First-principles data

Task: estimate the r²SCAN+rVV10 result for the band of the bend of OH bonded to B (mixed with the B-O stretch of OH bonded to B; one mode per cell) at the reacting site after the step B-O-H* + Hf(NMe2)4 → B-O-Hf(NMe2)3* + HNMe2 (earlier: BCl3 binds at O-H and loses Cl as HCl, then H2O replaces the grafted group's Cl with OH, releasing HCl (twice)) on Q³ α-cristobalite SiO2(101) surface (4.9 SiOH nm⁻²) (cell covering 1.6 square nanometres) (remark: not checked against measurements; the product may have lower forms).
Answer: IIR per cell (E ⊥ surface) 1.2 km/mol